At the r2SCAN+rVV10 level, a capacitor stack at 0 V (film: wurtzite GaN (0001), both electrodes: N-terminated MoN (0001)) (8 cation planes in the film, lattice mismatch taken up by straining the NiAs-type MoN, sharp-interface monodomain model) (remark: not checked against measurements; an electrode reconstructed; carriers spilled into the film in r2SCAN+rVV10, so barriers and fields reflect a pinned band edge, not the interface) shows an Ez in the film (+z along the out-of-plane polarization) of 13.1 MV/cm. According to LDA on r2SCAN+rVV10 geometries, an orthorhombic (Pca2_1) Hf0.5Zr0.5O2(001) ferroelectric capacitor with W(110) electrodes at zero bias (thickness 6 cation planes, chemically ordered alloy, bcc-W strained in plane to the ferroelectric, atomically sharp interfaces, monodomain, polarization with respect to the cubic fluorite phase) (remark: not checked against measurements; the film is so thin that its interfaces distort its middle) has an Ez in the film (+z along the out-of-plane polarization) of 1.7 MV/cm. According to LDA on r2SCAN+rVV10 geometries, an orthorhombic (Pca2_1) Hf0.5Zr0.5O2(001) ferroelectric capacitor with Mo(110) electrodes at zero bias (8 cation planes thick, ordered alloy, bcc Mo strained to fit the film, abrupt single-domain model, polarization counted from cubic fluorite, with Ta in place of all the outermost cations and 1/2 O added for each outermost cation at its top interface, polarized toward the top interface) (remark: not checked against measurements) has an Ez in the film (+z along the out-of-plane polarization) of -1.9 MV/cm. At the RPBE on r2SCAN+rVV10 geometries level, a polar tetragonal (P4mm) PbTiO3(001) slab between the (001) faces of two short-circuited platinum electrodes (17 cation planes thick, ending in TiO2, fcc Pt strained to fit the film, abrupt single-domain model, with Nb in place of all the outermost cations at its top interface, polarized away from the top interface) (remark: not checked against measurements) shows an Ez in the film (+z along the out-of-plane polarization) of 0.3 MV/cm. At the RPBE on r2SCAN+rVV10 geometries level, a capacitor stack at 0 V (film: wurtzite Al0.67Sc0.33N (0001), both electrodes: Ti-terminated TiB2 (0001)) (single-domain ordered alloy film of 8 cation planes, less abundant cation in zigzag chains, atomically sharp contacts to AlB2-type TiB2 strained to the film) (remark: not checked against measurements; the electrode is strained by up to 6.8%; sensitive to spin) shows an Ez in the film (+z along the out-of-plane polarization) of 6.1 MV/cm. According to TASK on r2SCAN+rVV10 geometries, a short-circuited ZrN(111)/HfO2(001)/ZrN(111) capacitor with a polar Pca2_1 film and Zr-terminated electrodes (thickness: 8 cation planes, electrodes: ZrN (B1) strained to the film, model: abrupt single-domain, P reference: cubic fluorite) (remark: not checked against measurements; the electrode is strained by up to 6.9%) has an Ez in the film (+z along the out-of-plane polarization) of -3.9 MV/cm. According to TASK on r2SCAN+rVV10 geometries, a polar tetragonal (P4mm) BaTiO3(001) slab between the (001) faces of two short-circuited palladium electrodes (16 cation planes thick, ending in TiO2 below and BaO above, fcc Pd strained to fit the film, abrupt single-domain model, polarized toward the top interface) (remark: not checked against measurements) has an Ez in the film (+z along the out-of-plane polarization) of 0.3 MV/cm. According to PBEsol on r2SCAN+rVV10 geometries, a polar tetragonal (P4mm) BaTiO3(001) slab between the (001) faces of two short-circuited platinum electrodes (17 cation planes thick, ending in BaO, fcc Pt strained to fit the film, abrupt single-domain model) (remark: not checked against measurements) has an Ez in the film (+z along the out-of-plane polarization) of 1.2 MV/cm. According to TASK on r2SCAN+rVV10 geometries, tetragonal (P4mm) BaTiO3(001) sandwiched between RuO2-terminated SrRuO3(001) electrodes under short-circuit conditions (17 cation planes thick, ending in BaO, cubic perovskite SrRuO3 strained to fit the film, abrupt single-domain model, with Pb in place of all the outermost cations at its top interface, polarized toward the top interface) (remark: not checked against measurements; sensitive to spin) has an Ez in the film (+z along the out-of-plane polarization) of -2.5 MV/cm. At the TASK on r2SCAN+rVV10 geometries level, an orthorhombic (Pca2_1) HfO2(001) ferroelectric capacitor with Mo(110) electrodes at zero bias (monodomain film of 6 cation layers, body-centered cubic molybdenum strained to match it, abrupt interfaces, cubic fluorite as the nonpolar reference) (remark: not checked against measurements; the film is so thin that its interfaces distort its middle) shows an Ez in the film (+z along the out-of-plane polarization) of 1.8 MV/cm. At the LDA on r2SCAN+rVV10 geometries level, a (001) slab of ZrO2 in the monoclinic P21/c phase between shorted W(110) capacitor plates (8 cation planes thick, clamped to the polar phase's lattice, twofold axis a along the polar phase's long axis, bcc W strained to fit the film, abrupt single-domain model) (remark: not checked against measurements) shows a strength of the electric field in the film perpendicular to its plane of 0.0 MV/cm. According to RPBE on r2SCAN+rVV10 geometries, a shorted capacitor of wurtzite AlN (0001) between Ni-ended NiSi2(001) electrodes (8 cation planes thick, fluorite-type NiSi2 strained to fit the film, abrupt single-domain model) (remark: not checked against measurements; an electrode reconstructed) has an Ez in the film (+z along the out-of-plane polarization) of -3.9 MV/cm. At the LDA on r2SCAN+rVV10 geometries level, a capacitor stack at 0 V (film: wurtzite Ga0.67Sc0.33N (0001), both electrodes: Mo-terminated MoN (0001)) (8 cation planes thick, ordered alloy with zigzag chains of the rarer cation, NiAs-type MoN strained to fit the film, single domain) (remark: not checked against measurements; an interface reacted) shows an Ez in the film (+z along the out-of-plane polarization) of -0.1 MV/cm. At the TASK on r2SCAN+rVV10 geometries level, an orthorhombic (Pca2_1) ZrO2(001) ferroelectric capacitor with Nb(110) electrodes at zero bias (monodomain film of 8 cation layers, body-centered cubic niobium strained to match it, abrupt interfaces, cubic fluorite as the nonpolar reference) (remark: not checked against measurements) shows an Ez in the film (+z along the out-of-plane polarization) of -2.1 MV/cm. At the LDA on r2SCAN+rVV10 geometries level, an orthorhombic (Pca2_1) ZrO2(001) ferroelectric capacitor with Ag(111) electrodes at zero bias (single-domain slab with 8 cation planes, fcc silver strained to fit it, atomically abrupt interfaces, polarization measured from the cubic fluorite structure) (remark: not checked against measurements; the electrode is strained by up to 5.3%) shows an Ez in the film (+z along the out-of-plane polarization) of -1.0 MV/cm. According to TASK on r2SCAN+rVV10 geometries, an orthorhombic (Pca2_1) Hf0.5Zr0.5O2(001) ferroelectric capacitor with Re(0001) electrodes at zero bias (cation-ordered monodomain film of 8 cation layers, hcp Re electrodes strained to the film lattice, sharp interfaces, P relative to cubic fluorite) (remark: not checked against measurements; the electrode is strained by up to 5.5%) has an Ez in the film (+z along the out-of-plane polarization) of 3.8 MV/cm. At the RPBE on r2SCAN+rVV10 geometries level, a shorted capacitor of tetragonal (P4mm) BaTiO3 (001) between V(001) electrodes (16 cation planes thick, ending in TiO2 below and BaO above, bcc V strained to fit the film, abrupt single-domain model, polarized away from the top interface, reached by spontaneous reversal from the opposite polarity) (remark: not checked against measurements; the electrode is strained by up to 5.9%; carriers spilled into the film in r2SCAN+rVV10, so barriers and fields reflect a pinned band edge, not the interface) shows an Ez in the film (+z along the out-of-plane polarization) of 1.3 MV/cm. According to PBEsol on r2SCAN+rVV10 geometries, a shorted capacitor of tetragonal (P4mm) PbTiO3 (001) between Ir-ended IrAl(001) electrodes (17 cation planes thick, ending in PbO, CsCl-type IrAl strained to fit the film, abrupt single-domain model) (remark: not checked against measurements; the electrode is strained by up to 8.3%; sensitive to the k-mesh) has an Ez in the film (+z along the out-of-plane polarization) of -0.1 MV/cm. According to PBEsol on r2SCAN+rVV10 geometries, a short-circuited NiSi2(111)/Al0.67Sc0.33N(0001)/NiSi2(111) capacitor with a wurtzite film and Si-terminated electrodes (8 cation planes thick, ordered alloy with zigzag chains of the rarer cation, fluorite-type NiSi2 strained to fit the film, abrupt single-domain model) (remark: not checked against measurements) has an Ez in the film (+z along the out-of-plane polarization) of 0.5 MV/cm. According to LDA on r2SCAN+rVV10 geometries, tetragonal (P4mm) PbTiO3(001) sandwiched between SrO-terminated SrMoO3(001) electrodes under short-circuit conditions (TiO2-terminated film of 17 cation planes, cubic perovskite SrMoO3 electrodes coherently strained to the film, sharp interfaces, monodomain) (remark: not checked against measurements; sensitive to the k-mesh; carriers spilled into the film in r2SCAN+rVV10, so barriers and fields reflect a pinned band edge, not the interface) has an Ez in the film (+z along the out-of-plane polarization) of -2.9 MV/cm. According to RPBE on r2SCAN+rVV10 geometries, a short-circuited IrO2(101)/AlN(0001)/IrO2(101) capacitor with a wurtzite film and O-terminated electrodes (thickness: 8 cation planes, electrodes: IrO2 (rutile) strained to the film, domain state: single) (remark: not checked against measurements; an electrode reconstructed; an interface reacted) has an Ez in the film (+z along the out-of-plane polarization) of -2.0 MV/cm. According to PBEsol on r2SCAN+rVV10 geometries, a wurtzite AlN(0001) capacitor with shorted CoSi2(110) electrodes (t = 8 cation planes, CoSi2 (C1, fluorite) strained to film, abrupt, single-domain) (remark: not checked against measurements) has an Ez in the film (+z along the out-of-plane polarization) of 5.8 MV/cm. At the RPBE on r2SCAN+rVV10 geometries level, a short-circuited RuO2(101)/AlN(0001)/RuO2(101) capacitor with a wurtzite film and O-terminated electrodes (thickness: 8 cation planes, electrodes: RuO2 (rutile) strained to the film, domain state: single) (remark: not checked against measurements; an electrode reconstructed; an interface reacted) shows an Ez in the film (+z along the out-of-plane polarization) of -7.2 MV/cm. At the r2SCAN+rVV10 level, the Pt(111)/w-Al0.67Sc0.33N(0001)/Pt(111) capacitor in short circuit (8 cation planes thick, ordered alloy with zigzag chains of the rarer cation, fcc Pt strained to fit the film, abrupt single-domain model, with Si in place of all the outermost cations at its top interface, polarized away from the top interface) (remark: not checked against measurements) shows an Ez in the film (+z along the out-of-plane polarization) of 2.1 MV/cm. At the TASK on r2SCAN+rVV10 geometries level, a (001) slab of HfO2 in the monoclinic P21/c phase between shorted W(110) capacitor plates (8 cation planes thick, clamped to the polar phase's lattice, twofold axis a along the polar phase's long axis, bcc W strained to fit the film, abrupt single-domain model) (remark: not checked against measurements) shows a strength of the electric field in the film perpendicular to its plane of 0.1 MV/cm. At the RPBE on r2SCAN+rVV10 geometries level, an MFM capacitor of tetragonal (P4mm) KNbO3 (001) with its TiC(001) top and bottom electrodes shorted (16 cation planes thick, ending in NbO2 below and KO above, rock-salt TiC strained to fit the film, abrupt single-domain model, polarized away from the top interface) (remark: not checked against measurements; the electrode is strained by up to 8.1%; sensitive to the k-mesh; carriers spilled into the film in r2SCAN+rVV10, so barriers and fields reflect a pinned band edge, not the interface) shows an Ez in the film (+z along the out-of-plane polarization) of -2.0 MV/cm. According to r2SCAN+rVV10, an MFM capacitor of tetragonal (P4mm) KNbO3 (001) with its TiN(001) top and bottom electrodes shorted (17 cation planes thick, ending in KO, rock-salt TiN strained to fit the film, abrupt single-domain model, polarity named as it started) (remark: not checked against measurements; the electrode is strained by up to 6.0%; the film lost most of its polarization as it relaxed; carriers spilled into the film in r2SCAN+rVV10, so barriers and fields reflect a pinned band edge, not the interface; rough, as the potential in the film isn't linear) has an Ez in the film (+z along the out-of-plane polarization) of 0.1 MV/cm. According to PBEsol on r2SCAN+rVV10 geometries, a shorted capacitor of polar (Pca21) HfO2 (111) between Si-ended CoSi2(111) electrodes (6 cation planes thick, fluorite-type CoSi2 strained to fit the film, abrupt single-domain model, polarization counted from cubic fluorite) (remark: not checked against measurements; the electrode is strained by up to 5.3%) has an Ez in the film (+z along the out-of-plane polarization) of 1.8 MV/cm. According to RPBE on r2SCAN+rVV10 geometries, a shorted capacitor of tetragonal (P4mm) PbTiO3 (001) between SrO-ended SrRuO3(001) electrodes (21 cation planes thick, ending in TiO2, cubic perovskite SrRuO3 strained to fit the film, abrupt single-domain model) (remark: not checked against measurements; sensitive to spin; carriers spilled into the film in r2SCAN+rVV10, so barriers and fields reflect a pinned band edge, not the interface) has an Ez in the film (+z along the out-of-plane polarization) of -3.8 MV/cm. At the LDA on r2SCAN+rVV10 geometries level, an orthorhombic (Pca2_1) Hf0.5Zr0.5O2(111) ferroelectric capacitor with Ru(0001) electrodes at zero bias (6 cation planes thick, ordered alloy, hcp Ru strained to fit the film, abrupt single-domain model, polarization counted from cubic fluorite, with 1/4 O removed for each outermost cation at its top interface, polarized away from the top interface) (remark: not checked against measurements) shows an Ez in the film (+z along the out-of-plane polarization) of 2.3 MV/cm. According to PBEsol on r2SCAN+rVV10 geometries, the Pt(001)/w-AlN(0001)/Pt(001) capacitor in short circuit (idealized single-domain stack with sharp interfaces, film of 8 cation planes, its in-plane lattice imposed on cubic close-packed Pt) (remark: not checked against measurements) has an Ez in the film (+z along the out-of-plane polarization) of 0.8 MV/cm. According to LDA on r2SCAN+rVV10 geometries, the Al(111)/w-Al0.67Sc0.33N(0001)/Al(111) capacitor in short circuit (8 cation planes thick, ordered alloy with zigzag chains of the rarer cation, fcc Al strained to fit the film, abrupt single-domain model, with 1/3 H added for each outermost cation at its top interface, polarized away from the top interface) (remark: not checked against measurements; an electrode reconstructed) has an Ez in the film (+z along the out-of-plane polarization) of 0.6 MV/cm.